With LAK on r2SCAN geometries, we obtain for an O atom (bonded to 1 In and 2 Ga; 3.51 Å from the defect) at an O vacancy holding one H (charge +1; as H on metal; the missing O was bonded to 3 In; nearest metals In at 1.9 Å, In at 2.1 Å, In at 2.1 Å, Zn at 3.2 Å and Zn at 3.4 Å) in a-InGaZnO₄ at a low density of 4.75 g/cm³ (remark: such values missed their lab check; a learned potential made the glass) a ¹⁷O quadrupolar coupling constant C_Q of 4.80 MHz.